AlHfScZn [F4̄3m, no. 216]
functional: r2SCAN
theoretical band gap with spin-orbit coupling: 0.00 eV